optB88-vdW//rev-vdW-DF2 predicts that the reaction Hf(NH3)Cp2* → Hf(NH3)(Cp)* + (Cp)* on Hf/N-terminated HfN(100) (remark: this method puts whole depositions too far uphill) has a reaction energy (each species adsorbed separately) of 0.14 eV. r2SCAN with half a core hole gives an O atom (of a hydroxyl; neighbours Ga at 1.87 Å (which has 4 O), In at 2.16 Å (5 O); H at 0.996 Å; 1.0 Å from the defect) at interstitial H (charge +1; as a hydroxyl; nearest metals Ga at 2.3 Å, Ga at 2.5 Å, In at 2.7 Å, In at 2.8 Å and Ga at 3.3 Å) in amorphous In-Ga oxide (In:Ga = 1:1) (remark: such values missed their lab check; a learned potential made the glass; includes a lasting rearrangement of the glass) a shift of the onset of the O K-edge absorption (relative to the same atom without the defect) of 1.74 eV and a shift of the centroid of the O K-edge absorption (relative to the same atom without the defect) of 1.69 eV. r2SCAN+rVV10 predicts that an isolated Fe adatom on the bare InAs(110) surface (remark: this method missed its lab check on metal adatoms; functionals disagree on its spin; one such structure, met by chance) has an adsorption energy from the free atom, once it has entered or rearranged the surface of -3.378 eV. PBEsol on rescaled r2SCAN geometries gives an unsupported 3.1-nm-thick nanosheet with (111) faces, made of titanium disilicide (TiSi2) (Fddd, no. 70) (with a the shortest axis and c the longest, 50 atomic layers, both faces Si-terminated and cut 0.28 Å above the next Si layer) (remark: partly reconstructed from the ideal cut) a density of states at the Fermi level of 0.429 states/(eV atom). HSE06 ΔSCF on r2SCAN+rVV10 geometries predicts that a surface Si atom (bonded to 3 Si, and to C of the adsorbate; 2.0 Å below the adsorbate-free surface's top heavy atom) beside reacted CF2 (turned into CClF2 (with Cl from the slab, on Si)) on Si(111), with one Cl on each top Si atom (coverage 0.87 per nm²) (remark: other products may be lower) has a core-level Si 2p3/2 binding energy (from the vacuum level of the adsorbate-free surface, calibrated to one measured line) of 105.55 eV and a core-level Si 2p3/2 binding-energy shift (relative to the substrate's own line) of 0.32 eV. r2SCAN ΔSCF on r2SCAN+rVV10 geometries predicts that a C atom (in C5MoO5; bonded to O and Mo) of reacted Mo(CO)6 (split into C5MoO5 (on Pd) and CO (on Pd)) on bare Pd(111) slab (coverage 0.95 per nm²) (remark: not checked against measurements; other products may be lower) has an initial-state part of the C 1s shift (relative to C bonded to O and Mo in gaseous hexacarbonylmolybdenum, after adding the adsorbate-free surface's work function) of 0.14 eV. ωB97X-D3(BJ) predicts that the reactant complex of the gas-phase protolysis Hf(OH)2Cl2 + H2O → Hf(OH)3Cl + HCl (singlet) has a Hf-Cl distance (bond that the reaction breaks) of 2.41 Å, a Hf-Cl Mayer bond order (bond that the reaction breaks) of 0.92, a H-O distance (bond that the reaction breaks) of 0.97 Å, a H-O Mayer bond order (bond that the reaction breaks) of 0.95, a Hf-O distance (bond that the reaction forms) of 2.36 Å and a Hf-O Mayer bond order (bond that the reaction forms) of 0.32. CCSD(T)//ωB97X-D3(BJ) gives the gas-phase protolysis InCp + HI → InI + CpH a reaction enthalpy at 298 K of -36.4 kJ/mol.